First-principles data

Within optB86b-vdW, a two-dimensional structure of rhombohedral CaZnAsCl in R-3m, No. 166 (1 layer) is found to have an electron effective mass m* of 0.09 mₑ. rhombohedral PbCdSTe in R3m, No. 160 was studied in r²SCAN, where its electron effective mass m* equals 0.20 mₑ.